Q: What does DD-r2SCAN give for chromium on the hafnium site in monoclinic HfO2 (in its lowest form at each charge) (remark: the supercell may bias an open shell's anisotropy; not checked against measurements)?
A: The min eig(Pij), elastic dipole tensor, q = -1, EF − E_VBM = 0 (positive for expansion) is -10.5 eV, the P2 (principal elastic dipole components ordered P1 ≤ P2 ≤ P3, positive = expansive), q = -1, EF = E_VBM is -2.0 eV and the maximum principal elastic dipole, charge -1, EF − E_VBM = 0 (positive for expansion) is 1.7 eV.

Q: What does HSE06 give for a vacancy–oxygen defect pair (V_C–O_C) in 3C-CSi in #216 (in its lowest form at each charge) (remark: not checked against measurements)?
A: The min eig(Pij), elastic dipole tensor, q = +2, EF − E_VBM = 0 (positive for expansion) is -21.1 eV, the P2 (principal elastic dipole components ordered P1 ≤ P2 ≤ P3, positive = expansive), q = +2, EF = E_VBM is -8.0 eV and the maximum principal elastic dipole, charge +2, EF − E_VBM = 0 (positive for expansion) is 20.4 eV.

Q: What does DD-r2SCAN give for In on Si's site next to interstitial C in diamond cubic Si in Fd-3m (in its lowest form at each charge)?
A: The lowest eigenvalue of the elastic dipole tensor in charge state 0 (positive for lattice expansion) is 0.0 eV, the middle principal value of the elastic dipole tensor Pij at q = 0 (positive = expands the crystal) is 13.4 eV and the largest principal value of the elastic dipole tensor in charge state 0 (positive for lattice expansion) is 22.1 eV.

Task: estimate the r²SCAN result for an oxygen–germanium defect pair (O_N–Ge_Al) in w-AlN (in its lowest form at each charge) (remark: the pair may not be bound; not checked against measurements).
Answer: min eig(Pij), elastic dipole tensor, q = +2, EF − E_VBM = 0 (positive for expansion) -5.3 eV, P2 (principal elastic dipole components ordered P1 ≤ P2 ≤ P3, positive = expansive), q = +2, EF = E_VBM -5.3 eV and maximum principal elastic dipole, charge +2, EF − E_VBM = 0 (positive for expansion) 13.5 eV